{"compound": "Cd2HgZnTe4", "space_group": "P3m1, no. 156", "method": "DFT-LDA", "remark": "doubtful: the gap is so narrow that the bands may be crossed or inverted", "calculated smallest direct gap [eV]": 0.023}
{"compound": "ZrWMo2S8", "space_group": "Pmm2, no. 25", "system": "-2% axial strain in the [100] direction", "method": "GFN1-xTB (tight binding)", "remark": "doubtful: it relaxed to a cell whose proportions differ from the given one's by over 8%", "density of states within about 0.4 eV of the Fermi level [states/eV per atom]": 0.333, "energy relative to the unstrained cell [meV/atom]": 2.941, "uniaxial stress, positive in tension [GPa]": -2.728}
{"compound": "ZnCuRh4O8", "space_group": "F-43m, no. 216", "system": "-1.2% biaxial strain parallel to (111)", "method": "PBE+U", "density of states within about 0.4 eV of the Fermi level [states/eV per atom]": 0.382, "energy relative to the unstrained cell [meV/atom]": 2.551, "mean in-plane stress, positive in tension [GPa]": -2.826}
{"compound": "ordered Sn0.75Ge0.25O2", "space_group": "R-3, no. 148", "method": "rigid-ion Morse (force field)", "bulk modulus [GPa]": 244}
{"compound": "ZrHf2SiO8", "space_group": "Imm2, no. 44", "method": "DFT (PBEsol)", "volume [Å³/atom]": 11.3}
{"compound": "Tl2Te5", "space_group": "I4/m, no. 87", "method": "DFT (PBE)", "density [g/cm³]": 6.583, "mean distance to the nearest neighbour [Å]": 2.963, "lattice constant a [Å]": 8.315, "lattice constant c [Å]": 7.638, "mean distance from the Tl site to its 4 nearest neighbours [Å]": 2.949}
{"compound": "CaHfTa2O8", "space_group": "P2, no. 3", "system": "-2.4% strain along [001], no Poisson relaxation", "method": "optB88-vdW", "mean electron effective mass [m_e]": 1.25}
{"compound": "Na3Sb", "space_group": "Pmm2, no. 25", "method": "WC", "remark": "doubtful", "mean Fermi velocity [10⁵ m/s]": 6.681}